DFT results

* monoclinic Sc5InN6 in No. 12: PBE mean electron mass 0.42 electron masses